Crystal & Space group & System & Method & Remark & Site energy (1.2 Å from the fault's middle, in hexagonal stacking) [eV] & Site energy (3.5 Å from the fault's middle, in cubic stacking) [eV] \\
\hline
Al & Fm$\bar{3}$m & Ta_Al at the (111) intrinsic stacking fault, vs. its position in the bulk host & PBEsol on rescaled r²SCAN geometries (VASP) & not checked against measurements; the reference site may not be converged & -0.060 & 0.031 \\